Relaxed structures from a DFT study of La on Hf's site next to La on Zr's site in HfZrO4 (Pc)

They can include metastable forms and reference structures, such as a clean host or a free molecule. Learned potentials proposed many of the starting structures, and made any amorphous part.

A periodic cell (Hf23La2O96Zr23), relaxed in HSE06:
144
Lattice="-5.2703 -10.0914 5.0721 -5.2277 5.0457 -10.1443 5.2845 -5.0457 -10.1443" pbc="T T T"
Zr -0.134 -1.144 -17.794
O -1.355 0.33 -16.497
O -1.582 -4.929 -16.444
O -0.692 -1.932 -16.014
Hf -2.426 -1.118 -15.247
Hf -2.489 -6.256 -15.146
La 0.106 -3.787 -15.15
O -3.863 -5.23 -13.943
O -3.803 -0.182 -13.944
O -1.203 0.197 -13.945
O -1.285 -4.977 -13.828
O -1.81 -2.244 -13.499
O -4.534 -7.93 -13.402
O -4.509 -2.866 -13.412
O -1.96 -7.242 -13.247
O 0.854 -2.775 -13.188
Zr -2.77 -8.932 -12.653
Zr -5.391 -6.217 -12.7
Zr -2.754 -3.886 -12.688
Zr -2.774 1.196 -12.671
Zr -0.119 -6.264 -12.649
Zr 2.527 -3.857 -12.619
Zr -0.156 -1.141 -12.63
O -3.984 -10.314 -11.358
O -1.32 -9.915 -11.399
O -3.972 -5.268 -11.429
O 1.257 -5.245 -11.366
O 3.896 -4.879 -11.397
O -1.359 -4.844 -11.365
O -4.029 -0.176 -11.418
O -1.401 0.195 -11.399
O -3.323 -2.853 -10.925
O -5.978 -2.22 -10.878
O -0.682 -2.179 -10.851
O -3.324 2.21 -10.858
O -3.293 -7.98 -10.787
O -5.898 -7.184 -10.833
O -0.655 -7.227 -10.812
O 1.982 -2.904 -10.75
Hf -2.413 -6.242 -10.158
Hf -5.043 -3.92 -10.191
Hf -2.421 -1.208 -10.167
Hf -5.093 -8.894 -10.123
Hf 0.249 -8.905 -10.145
Hf 2.82 -6.218 -10.124
Hf 0.202 -3.887 -10.145
Hf -5.06 1.175 -10.115
Hf -2.436 -10.974 -9.982
O -3.701 -0.083 -8.986
O -3.803 -5.348 -8.906
O 1.429 -5.246 -8.866
O -6.446 -4.888 -8.91
O -1.189 -4.864 -8.869
O 4.043 -4.831 -8.903
O -1.124 0.151 -8.906
O -6.538 0.284 -8.937
O -3.856 -10.205 -8.805
O -1.177 -9.83 -8.85
O -4.451 -3.077 -8.454
O -7.255 -2.268 -8.439
O -1.911 -12.203 -8.318
O -4.573 -7.925 -8.276
O 0.723 -7.914 -8.342
O -7.172 -7.216 -8.324
O -1.91 -7.197 -8.301
O 3.347 -7.194 -8.323
O 0.701 -2.902 -8.315
O -1.919 -2.157 -8.331
O -4.479 2.168 -8.2
Zr -2.6 1.135 -7.738
Zr -0.141 -11.298 -7.575
Zr 2.466 -8.931 -7.613
Zr -5.386 -6.199 -7.623
Zr -0.127 -6.224 -7.611
Zr -8.041 -3.877 -7.624
Zr -2.754 -3.907 -7.646
Zr 2.481 -3.852 -7.625
Zr -0.099 -1.206 -7.607
Zr -2.779 -8.828 -7.524
La -5.27 -1.238 -7.518
O -1.203 0.181 -6.375
O -4.037 -10.264 -6.289
O 1.149 -10.254 -6.322
O -1.429 -9.908 -6.326
O -9.275 -5.244 -6.341
O -3.978 -5.219 -6.342
O 1.245 -5.224 -6.337
O -6.623 -4.817 -6.35
O -1.364 -4.841 -6.323
O -3.667 0.024 -6.301
O -3.408 -2.758 -5.872
O -0.715 -12.285 -5.771
O -3.333 -7.885 -5.751
O 1.92 -7.873 -5.789
O -5.948 -7.204 -5.81
O -0.72 -7.23 -5.813
O -8.622 -2.862 -5.828
O 1.928 -2.872 -5.774
O -0.701 -2.189 -5.78
O -6.02 -2.192 -5.468
Hf 0.187 -13.972 -5.081
Hf -2.452 -11.255 -5.056
Hf -5.072 -8.884 -5.071
Hf 0.176 -8.898 -5.074
Hf -7.685 -6.2 -5.108
Hf -2.409 -6.193 -5.076
Hf 0.193 -3.869 -5.07
Hf -2.401 -1.126 -5.078
Hf -5.043 -3.861 -5.045
O -3.819 -10.255 -3.788
O -1.213 -9.89 -3.816
O -9.081 -5.228 -3.816
O -3.824 -5.239 -3.813
O -1.197 -4.871 -3.812
O -6.457 -4.844 -3.815
O -1.196 0.172 -3.801
O -3.77 -0.253 -3.691
O -7.1 -7.206 -3.353
O -4.557 -7.901 -3.267
O -1.922 -7.218 -3.273
O -1.905 -2.209 -3.256
O -1.936 -12.229 -3.219
O -4.549 -2.933 -3.192
O 0.696 -2.881 -3.25
Zr -5.381 -6.171 -2.624
Zr -2.778 -8.9 -2.54
Zr -0.148 -6.231 -2.528
Zr -2.754 -3.869 -2.519
Zr -0.164 -1.212 -2.508
O -3.941 -10.337 -1.261
O -1.394 -9.896 -1.287
O -4.045 -5.266 -1.263
O -1.394 -4.876 -1.279
O -3.498 -7.861 -0.764
O -7.656 -7.729 -0.824
O -6.243 -7.386 -0.74
O -3.315 -2.883 -0.703
O -0.708 -2.18 -0.686
Hf -2.417 -11.29 -0.012
Hf -5.008 -9.06 0.022
Hf -2.456 -6.221 0.005
O -3.848 -10.316 1.256
O -3.885 -5.269 1.269
O -4.62 -7.957 1.802

A periodic cell (Hf23La2O96Zr23, charge -2), relaxed in HSE06:
144
Lattice="-5.2703 -10.0914 5.0721 -5.2277 5.0457 -10.1443 5.2845 -5.0457 -10.1443" pbc="T T T"
Zr -0.135 -1.136 -17.853
O -1.496 -4.993 -16.532
O -1.366 0.334 -16.536
O -0.841 -2.038 -16.243
Hf -2.4 -1.071 -15.318
Hf -2.445 -6.267 -15.166
La 0.121 -3.745 -15.161
O -3.92 -5.33 -13.998
O -3.791 -0.165 -13.966
O -1.196 0.299 -13.981
O -1.165 -5.131 -13.891
O -1.594 -2.109 -13.75
O -4.622 -2.776 -13.499
O -4.563 -7.955 -13.378
O -1.907 -7.338 -13.392
O 0.838 -2.822 -13.09
Zr -2.765 -8.95 -12.668
Zr -5.365 -6.206 -12.668
Zr -0.122 -1.107 -12.677
Zr -2.753 1.189 -12.692
Zr -0.089 -6.3 -12.617
Zr 2.538 -3.864 -12.63
La -2.659 -3.755 -12.617
O -4.032 -10.282 -11.421
O -1.366 -9.924 -11.415
O 1.288 -5.242 -11.374
O 3.922 -4.863 -11.412
O -3.991 -0.202 -11.422
O -1.361 0.183 -11.413
O -4.055 -5.278 -11.304
O -1.255 -4.993 -11.271
O -5.955 -2.193 -10.885
O -0.795 -2.248 -10.942
O -3.309 2.169 -10.866
O -3.312 -7.923 -10.846
O -0.711 -7.319 -10.832
O -5.94 -7.197 -10.811
O 1.987 -2.905 -10.703
O -3.391 -2.819 -10.562
Hf -5.058 -8.894 -10.174
Hf 2.822 -6.222 -10.179
Hf -2.392 -11.249 -10.147
Hf 0.222 -8.946 -10.141
Hf -2.437 -6.242 -10.102
Hf -5.081 -3.872 -10.081
Hf 0.201 -3.889 -10.142
Hf -2.431 -1.143 -10.083
Hf -5.057 1.17 -10.145
O -3.82 -10.286 -8.883
O -1.177 -9.893 -8.868
O 1.422 -5.241 -8.878
O -6.45 -4.877 -8.858
O 4.031 -4.832 -8.929
O -3.832 -0.168 -8.892
O -6.429 0.175 -8.881
O -1.176 0.18 -8.876
O -3.814 -5.243 -8.825
O -1.197 -4.843 -8.821
O 3.326 -7.239 -8.452
O -1.877 -12.271 -8.355
O -7.159 -2.211 -8.374
O -4.529 2.189 -8.361
O -4.532 -7.93 -8.317
O 0.707 -7.919 -8.343
O -7.183 -7.19 -8.303
O -1.922 -7.221 -8.307
O 0.676 -2.858 -8.321
O -1.924 -2.133 -8.265
O -4.593 -2.926 -8.195
Zr 2.458 -3.823 -7.653
Zr -0.133 -11.272 -7.602
Zr -2.766 -8.915 -7.597
Zr 2.482 -8.894 -7.602
Zr -5.389 -6.237 -7.602
Zr -0.149 -6.227 -7.602
Zr -8.014 -3.877 -7.607
Zr -2.774 -3.85 -7.579
Zr -5.411 -1.191 -7.563
Zr -0.136 -1.163 -7.571
Zr -2.765 1.18 -7.605
O 1.189 -10.252 -6.355
O 1.22 -5.193 -6.36
O -3.918 -0.294 -6.383
O -4.001 -10.284 -6.301
O -1.407 -9.913 -6.332
O -4.015 -5.257 -6.314
O -9.263 -5.248 -6.345
O -6.643 -4.877 -6.33
O -1.391 -4.851 -6.313
O -1.354 0.225 -6.325
O -3.203 2.271 -5.898
O -0.708 -12.277 -5.791
O -3.333 -7.915 -5.781
O 1.904 -7.877 -5.807
O -5.948 -7.247 -5.796
O -0.736 -7.236 -5.821
O -8.599 -2.88 -5.802
O 1.908 -2.837 -5.802
O -5.97 -2.227 -5.781
O -0.695 -2.163 -5.768
O -3.298 -2.908 -5.714
Hf 0.194 -13.959 -5.087
Hf -5.059 -8.914 -5.055
Hf 0.172 -8.917 -5.082
Hf -7.683 -6.238 -5.079
Hf -2.447 -6.218 -5.074
Hf -5.07 -3.888 -5.071
Hf 0.18 -3.856 -5.074
Hf -2.449 -1.156 -5.063
Hf -2.439 -11.257 -5.043
O -3.836 -10.278 -3.789
O -1.233 -9.87 -3.798
O -3.829 -5.255 -3.801
O -9.072 -5.223 -3.846
O -6.443 -4.902 -3.813
O -1.203 -4.854 -3.813
O -1.166 0.176 -3.808
O -3.727 -0.235 -3.702
O -4.557 -7.936 -3.253
O -7.148 -7.242 -3.294
O -4.555 -2.926 -3.255
O 0.716 -2.872 -3.27
O -1.928 -12.215 -3.216
O -1.976 -7.187 -3.247
O -1.898 -2.195 -3.245
Zr -2.772 -8.903 -2.523
Zr -5.394 -6.235 -2.536
Zr -0.178 -6.204 -2.543
Zr -2.78 -3.871 -2.549
Zr -0.143 -1.183 -2.544
O -4.023 -10.268 -1.25
O -1.412 -9.896 -1.252
O -4.011 -5.244 -1.265
O -1.404 -4.841 -1.257
O -3.366 -2.853 -0.762
O -3.333 -7.909 -0.709
O -5.906 -7.193 -0.693
O -0.705 -2.182 -0.731
Hf -2.451 -11.266 0
Hf -5.074 -8.906 0.01
Hf -2.438 -6.224 0.001
O -3.829 -10.268 1.263
O -3.824 -5.235 1.267
O -4.556 -7.922 1.832

A periodic cell (Hf23La2O96Zr23), relaxed in DD-r2SCAN (20.5% exact exchange):
144
Lattice="-5.2573 -10.0683 5.0593 -5.2122 5.0342 -10.1186 5.2723 -5.0342 -10.1186" pbc="T T T"
Zr -0.133 -1.136 -17.757
O -1.344 0.339 -16.468
O -1.574 -4.915 -16.415
O -0.682 -1.906 -15.961
Hf -2.423 -1.11 -15.217
Hf -2.483 -6.234 -15.117
La 0.118 -3.773 -15.137
O -3.859 -5.223 -13.92
O -3.803 -0.189 -13.92
O -1.211 0.209 -13.922
O -1.285 -4.953 -13.811
O -1.818 -2.221 -13.46
O -4.531 -7.923 -13.365
O -4.508 -2.87 -13.374
O -1.967 -7.208 -13.207
O 0.835 -2.79 -13.139
Zr -5.376 -6.201 -12.676
Zr -2.746 -3.876 -12.664
Zr -2.76 -8.912 -12.632
Zr -0.118 -6.245 -12.634
Zr 2.524 -3.851 -12.597
Zr -0.156 -1.138 -12.609
Zr -2.766 1.194 -12.648
O -1.31 -9.891 -11.378
O -3.955 -5.259 -11.409
O 3.894 -4.865 -11.378
O -4.008 -0.181 -11.398
O -1.388 0.201 -11.38
O -3.965 -10.29 -11.344
O 1.263 -5.238 -11.349
O -1.347 -4.829 -11.35
O -3.312 -2.851 -10.887
O -3.279 -7.969 -10.752
O -5.877 -7.161 -10.797
O -0.649 -7.206 -10.783
O -5.96 -2.21 -10.844
O -0.676 -2.167 -10.816
O -3.313 2.201 -10.823
O 1.984 -2.904 -10.714
Hf -5.032 -3.915 -10.173
Hf -2.416 -1.199 -10.151
Hf -5.082 -8.875 -10.107
Hf 0.246 -8.884 -10.129
Hf -2.407 -6.227 -10.145
Hf 2.811 -6.202 -10.108
Hf 0.201 -3.88 -10.132
Hf -5.049 1.17 -10.099
Hf -2.433 -10.946 -9.971
O -3.696 -0.082 -8.975
O -3.802 -5.347 -8.9
O 1.416 -5.241 -8.858
O -6.442 -4.869 -8.9
O -1.193 -4.847 -8.863
O 4.024 -4.812 -8.894
O -1.126 0.155 -8.898
O -6.53 0.292 -8.927
O -3.857 -10.193 -8.798
O -1.185 -9.798 -8.839
O -4.46 -3.095 -8.422
O -7.25 -2.25 -8.416
O -1.919 -12.163 -8.294
O 0.71 -7.906 -8.319
O -7.164 -7.185 -8.297
O -1.914 -7.17 -8.279
O 3.327 -7.164 -8.296
O 0.685 -2.908 -8.293
O -1.932 -2.139 -8.307
O -4.571 -7.92 -8.249
O -4.481 2.15 -8.163
Zr -2.594 1.135 -7.725
Zr -0.142 -11.27 -7.565
Zr 2.457 -8.91 -7.604
Zr -5.372 -6.183 -7.613
Zr -0.128 -6.207 -7.602
Zr -8.02 -3.87 -7.614
Zr -2.746 -3.902 -7.636
Zr 2.472 -3.843 -7.618
Zr -0.1 -1.202 -7.6
Zr -2.772 -8.811 -7.517
La -5.254 -1.238 -7.51
O -1.193 0.183 -6.369
O -4.018 -10.247 -6.284
O 1.151 -10.233 -6.313
O -1.417 -9.881 -6.318
O -9.242 -5.234 -6.334
O -3.961 -5.215 -6.335
O 1.247 -5.214 -6.332
O -6.597 -4.797 -6.341
O -1.355 -4.827 -6.318
O -3.647 0.009 -6.297
O -3.395 -2.762 -5.851
O -0.71 -12.252 -5.752
O 1.919 -7.858 -5.768
O -5.929 -7.181 -5.787
O -0.714 -7.208 -5.794
O -8.594 -2.859 -5.808
O 1.925 -2.869 -5.754
O -0.695 -2.181 -5.762
O -3.319 -7.874 -5.732
O -5.995 -2.175 -5.437
Hf 0.185 -13.941 -5.077
Hf -2.447 -11.227 -5.053
Hf -5.059 -8.868 -5.071
Hf 0.173 -8.879 -5.069
Hf -7.666 -6.182 -5.103
Hf -2.406 -6.177 -5.074
Hf 0.19 -3.863 -5.066
Hf -2.394 -1.127 -5.073
Hf -5.032 -3.854 -5.041
O -3.817 -10.238 -3.792
O -1.219 -9.86 -3.818
O -9.066 -5.223 -3.82
O -3.823 -5.233 -3.817
O -1.204 -4.852 -3.815
O -6.45 -4.824 -3.815
O -1.202 0.179 -3.804
O -3.765 -0.262 -3.696
O -4.558 -7.894 -3.258
O -7.096 -7.175 -3.339
O -1.929 -7.189 -3.262
O -1.942 -12.188 -3.207
O -4.547 -2.939 -3.178
O 0.684 -2.886 -3.239
O -1.907 -2.195 -3.243
Zr -5.369 -6.158 -2.625
Zr -2.773 -8.881 -2.544
Zr -0.15 -6.215 -2.531
Zr -2.748 -3.862 -2.521
Zr -0.163 -1.207 -2.51
O -3.927 -10.315 -1.268
O -1.387 -9.869 -1.292
O -4.029 -5.256 -1.269
O -1.382 -4.859 -1.283
O -3.494 -7.842 -0.761
O -7.653 -7.727 -0.809
O -6.238 -7.371 -0.731
O -3.302 -2.883 -0.694
O -0.702 -2.168 -0.675
Hf -2.416 -11.262 -0.021
Hf -5 -9.041 0.012
Hf -2.453 -6.204 -0.004
O -3.85 -10.3 1.24
O -3.887 -5.263 1.254
O -4.621 -7.95 1.8

A periodic cell (Hf23La2O96Zr23, charge -2), relaxed in DD-r2SCAN (20.5% exact exchange):
144
Lattice="-5.2573 -10.0683 5.0593 -5.2122 5.0342 -10.1186 5.2723 -5.0342 -10.1186" pbc="T T T"
Zr -0.134 -1.128 -17.812
O -1.486 -4.98 -16.491
O -1.351 0.341 -16.498
O -0.839 -2.024 -16.201
Hf -2.393 -1.06 -15.282
Hf -2.438 -6.248 -15.128
La 0.121 -3.729 -15.123
O -3.913 -5.321 -13.964
O -1.201 0.307 -13.951
O -1.165 -5.115 -13.86
O -3.788 -0.174 -13.932
O -1.588 -2.092 -13.715
O -4.622 -2.782 -13.451
O -4.557 -7.946 -13.334
O -1.909 -7.307 -13.344
O 0.821 -2.832 -13.027
Zr -2.744 1.186 -12.659
Zr -2.755 -8.931 -12.638
Zr -0.086 -6.282 -12.587
Zr -5.348 -6.19 -12.634
Zr 2.535 -3.857 -12.597
La -2.648 -3.738 -12.584
Zr -0.117 -1.099 -12.642
O -4.011 -10.263 -11.392
O -1.351 -9.894 -11.386
O 3.922 -4.849 -11.384
O -3.969 -0.21 -11.39
O -1.348 0.189 -11.383
O -4.035 -5.268 -11.275
O 1.294 -5.232 -11.345
O -1.244 -4.979 -11.245
O -0.792 -2.236 -10.899
O -3.298 -7.909 -10.804
O -0.704 -7.296 -10.788
O -5.918 -7.175 -10.766
O -5.932 -2.183 -10.844
O -3.296 2.159 -10.824
O 1.99 -2.902 -10.656
O -3.373 -2.822 -10.509
Hf 2.814 -6.205 -10.154
Hf -2.384 -11.217 -10.123
Hf -5.043 -8.876 -10.148
Hf 0.222 -8.926 -10.115
Hf -2.43 -6.223 -10.079
Hf -5.069 -3.866 -10.054
Hf 0.202 -3.879 -10.118
Hf -2.425 -1.137 -10.054
Hf -5.044 1.166 -10.118
O -3.818 -10.271 -8.864
O 1.409 -5.235 -8.86
O 4.012 -4.81 -8.911
O -3.832 -0.175 -8.869
O -6.42 0.185 -8.861
O -1.181 0.189 -8.856
O -1.181 -9.86 -8.849
O -3.812 -5.239 -8.806
O -6.44 -4.859 -8.839
O -1.202 -4.822 -8.805
O 3.308 -7.209 -8.423
O -1.884 -12.229 -8.322
O -4.529 -7.925 -8.283
O 0.698 -7.911 -8.311
O -7.173 -7.162 -8.268
O -1.926 -7.191 -8.275
O 0.664 -2.861 -8.289
O -7.147 -2.194 -8.344
O -4.525 2.175 -8.327
O -4.592 -2.932 -8.161
O -1.927 -2.112 -8.227
Zr -0.131 -11.242 -7.583
Zr -2.756 -8.894 -7.578
Zr 2.478 -8.872 -7.582
Zr -5.373 -6.221 -7.583
Zr -0.148 -6.209 -7.585
Zr -7.991 -3.868 -7.587
Zr -2.766 -3.84 -7.564
Zr 2.452 -3.813 -7.639
Zr -0.134 -1.156 -7.55
Zr -2.757 1.177 -7.585
Zr -5.396 -1.186 -7.544
O -3.9 -0.297 -6.366
O -3.981 -10.263 -6.284
O 1.194 -10.232 -6.335
O -1.394 -9.885 -6.316
O -9.23 -5.239 -6.329
O -3.996 -5.247 -6.299
O 1.224 -5.181 -6.346
O -6.617 -4.862 -6.315
O -1.38 -4.834 -6.299
O -1.341 0.23 -6.309
O -3.183 2.262 -5.868
O -0.703 -12.244 -5.763
O -3.32 -7.9 -5.752
O 1.902 -7.86 -5.777
O -5.928 -7.224 -5.766
O -0.73 -7.214 -5.795
O -8.573 -2.877 -5.775
O 1.907 -2.835 -5.774
O -5.952 -2.217 -5.754
O -3.285 -2.904 -5.685
O -0.687 -2.151 -5.737
Hf 0.193 -13.928 -5.075
Hf 0.172 -8.897 -5.069
Hf -7.663 -6.22 -5.067
Hf -2.441 -6.2 -5.063
Hf -5.056 -3.88 -5.06
Hf 0.179 -3.848 -5.063
Hf -2.431 -11.227 -5.028
Hf -5.045 -8.894 -5.042
Hf -2.442 -1.151 -5.049
O -3.833 -10.26 -3.781
O -1.237 -9.84 -3.791
O -3.828 -5.25 -3.796
O -9.055 -5.216 -3.84
O -6.435 -4.881 -3.807
O -1.208 -4.835 -3.808
O -1.17 0.184 -3.801
O -3.723 -0.242 -3.694
O -7.138 -7.212 -3.274
O -1.932 -12.173 -3.193
O -4.554 -7.928 -3.232
O -1.981 -7.156 -3.227
O -4.552 -2.93 -3.237
O 0.705 -2.878 -3.25
O -1.899 -2.179 -3.224
Zr -2.763 -8.881 -2.516
Zr -5.379 -6.218 -2.53
Zr -0.179 -6.185 -2.538
Zr -2.773 -3.864 -2.545
Zr -0.141 -1.178 -2.538
O -3.991 -5.235 -1.262
O -1.391 -4.825 -1.254
O -4.004 -10.246 -1.246
O -1.401 -9.869 -1.248
O -3.32 -7.894 -0.692
O -5.884 -7.167 -0.675
O -3.355 -2.849 -0.749
O -0.699 -2.171 -0.713
Hf -2.447 -11.237 0.001
Hf -5.063 -8.885 0.01
Hf -2.432 -6.205 0.001
O -3.828 -10.251 1.258
O -3.822 -5.229 1.262
O -4.555 -7.914 1.84

A periodic cell (Hf23La2O96Zr23), relaxed in r2SCAN:
144
Lattice="-5.2808 -10.1022 5.078 -5.2348 5.0511 -10.1561 5.2962 -5.0511 -10.1561" pbc="T T T"
Zr -0.132 -1.142 -17.827
O -1.579 -4.932 -16.474
O -1.351 0.341 -16.526
O -0.689 -1.918 -16.023
Hf -2.433 -1.113 -15.277
Hf -2.491 -6.255 -15.176
La 0.125 -3.782 -15.19
O -3.87 -5.243 -13.972
O -3.816 -0.193 -13.971
O -1.212 0.212 -13.975
O -1.285 -4.968 -13.863
O -1.83 -2.226 -13.511
O -4.555 -7.953 -13.415
O -4.532 -2.883 -13.423
O -1.978 -7.23 -13.258
O 0.832 -2.803 -13.179
Zr -2.772 -8.943 -12.682
Zr -0.116 -6.266 -12.682
Zr -5.398 -6.222 -12.726
Zr -2.757 -3.888 -12.715
Zr -0.158 -1.139 -12.656
Zr -2.778 1.198 -12.698
Zr 2.537 -3.863 -12.645
O -3.985 -10.327 -11.382
O -1.317 -9.919 -11.419
O -3.974 -5.278 -11.449
O 1.266 -5.256 -11.388
O 3.909 -4.881 -11.417
O -1.355 -4.843 -11.389
O -4.031 -0.182 -11.437
O -1.399 0.202 -11.419
O -3.328 -2.858 -10.926
O -5.988 -2.22 -10.881
O -0.68 -2.176 -10.851
O -3.328 2.212 -10.863
O -3.295 -7.992 -10.791
O -5.903 -7.188 -10.834
O -0.652 -7.232 -10.819
O 1.993 -2.911 -10.747
Hf 0.249 -8.915 -10.169
Hf -2.416 -6.247 -10.186
Hf -5.053 -3.927 -10.213
Hf 0.204 -3.892 -10.172
Hf -2.426 -1.204 -10.191
Hf -5.102 -8.906 -10.147
Hf 2.826 -6.223 -10.148
Hf -5.069 1.173 -10.138
Hf -2.441 -10.98 -10.009
O -3.71 -0.084 -9.009
O -6.554 0.296 -8.96
O -1.185 -9.831 -8.872
O -3.813 -5.367 -8.933
O 1.426 -5.262 -8.891
O -6.466 -4.883 -8.933
O -1.195 -4.861 -8.897
O 4.045 -4.825 -8.928
O -1.126 0.158 -8.932
O -3.871 -10.231 -8.829
O -4.485 -3.106 -8.453
O -7.282 -2.253 -8.447
O -1.933 -12.202 -8.321
O -4.595 -7.949 -8.281
O 0.71 -7.936 -8.35
O -7.199 -7.207 -8.328
O -1.925 -7.193 -8.311
O 3.338 -7.186 -8.328
O 0.684 -2.922 -8.322
O -1.945 -2.144 -8.337
O -4.503 2.155 -8.196
Zr -2.603 1.139 -7.756
Zr -2.758 -3.915 -7.668
Zr 2.484 -3.857 -7.65
Zr -0.141 -11.309 -7.596
Zr 2.47 -8.94 -7.635
Zr -5.395 -6.203 -7.644
Zr -0.127 -6.228 -7.634
Zr -8.053 -3.883 -7.645
Zr -0.099 -1.206 -7.632
Zr -2.784 -8.84 -7.546
La -5.276 -1.241 -7.539
O -9.286 -5.252 -6.356
O -3.979 -5.233 -6.356
O 1.251 -5.233 -6.353
O -6.627 -4.813 -6.361
O -1.198 0.185 -6.391
O -4.039 -10.283 -6.303
O 1.155 -10.268 -6.334
O -1.425 -9.913 -6.338
O -1.362 -4.841 -6.339
O -3.664 0.008 -6.318
O -3.409 -2.769 -5.869
O -0.713 -12.295 -5.77
O -3.334 -7.898 -5.752
O 1.927 -7.883 -5.786
O -5.956 -7.208 -5.807
O -0.718 -7.234 -5.813
O -8.631 -2.866 -5.827
O 1.935 -2.878 -5.771
O -0.698 -2.191 -5.781
O -6.023 -2.187 -5.459
Hf 0.188 -13.988 -5.098
Hf -2.456 -11.265 -5.073
Hf -5.079 -8.896 -5.092
Hf 0.176 -8.909 -5.092
Hf -7.699 -6.203 -5.125
Hf -2.415 -6.197 -5.096
Hf -5.051 -3.868 -5.062
Hf 0.193 -3.876 -5.089
Hf -2.402 -1.13 -5.095
O -3.829 -10.275 -3.806
O -1.219 -9.891 -3.832
O -3.836 -5.253 -3.832
O -9.102 -5.243 -3.835
O -1.205 -4.866 -3.83
O -6.476 -4.837 -3.83
O -1.204 0.181 -3.818
O -3.778 -0.264 -3.711
O -7.133 -7.195 -3.35
O -4.582 -7.923 -3.271
O -1.942 -7.211 -3.275
O 0.682 -2.898 -3.253
O -1.92 -2.2 -3.255
O -1.954 -12.227 -3.218
O -4.57 -2.95 -3.191
Zr -2.784 -8.911 -2.556
Zr -5.393 -6.178 -2.637
Zr -0.15 -6.236 -2.544
Zr -2.76 -3.875 -2.534
Zr -0.164 -1.211 -2.521
O -3.945 -10.355 -1.271
O -1.395 -9.901 -1.294
O -4.049 -5.276 -1.27
O -1.392 -4.875 -1.286
O -3.511 -7.867 -0.759
O -7.699 -7.754 -0.807
O -6.253 -7.392 -0.726
O -3.318 -2.89 -0.695
O -0.706 -2.178 -0.675
Hf -2.424 -11.301 -0.024
Hf -5.018 -9.076 0.01
Hf -2.462 -6.223 -0.007
O -3.863 -10.338 1.245
O -3.899 -5.283 1.259
O -4.643 -7.978 1.806
